Calculated properties

Calculations on Nb replacing Ga in GaAl₇N₈ in #8 (alloy with ordered site occupancies) with r2SCAN yield a net atomic charge of Nb from Bader analysis, defect charge state +2 of 2.42 e, a net atomic charge of Nb from Bader analysis, defect charge state +1 of 2.09 e, a net atomic charge of Nb from Bader analysis, defect charge state 0 of 1.73 e and a net atomic charge of Nb from Bader analysis, defect charge state -1 of 1.30 e. Calculations on Nb on Y's site in YAl3N4 in Cm (an ordered alloy) with r2SCAN yield a net atomic charge of Nb from Bader analysis, defect charge state +2 of 2.35 e and a net atomic charge of Nb from Bader analysis, defect charge state +1 of 2.02 e. With r2SCAN, we obtain for Nb replacing Pb in Pb₂ZrTiO₆ in #160 (Wyckoff 3a site, 9-fold coordinated by O, mean neighbour distance 2.77 Å) a net atomic charge of Nb from Bader analysis, defect charge state +3 of 2.79 e, a net atomic charge of Nb from Bader analysis, defect charge state +2 of 2.43 e, a net atomic charge of Nb from Bader analysis, defect charge state +1 of 2.11 e, a net atomic charge of Nb from Bader analysis, defect charge state 0 of 1.89 e and a net atomic charge of Nb from Bader analysis, defect charge state -1 of 1.70 e.